{"compound": "a-HfO₂ slab with 6.7 surface OH per nm²", "system": "reaction O-[C3H9Si]* + GaCl3 → O-GaCl2* + [C3H9Si]Cl at a full inhibitor layer of (dimethylamino)trimethylsilane (bound by SiMe3(NMe2) + H* → SiC3H9* + C2H7N; 2.5 per nm²), less one molecule per cell,, 1.19 nm² periodic slab, gas held at 10 Pa", "method": "transition-state theory on r²SCAN+rVV10", "remark": "not checked against measurements; one patch of a glass that a learned potential made; with estimated vibrations", "log10(A / s⁻¹) for the reaction from the adsorbed state at 250 °C": 13.1}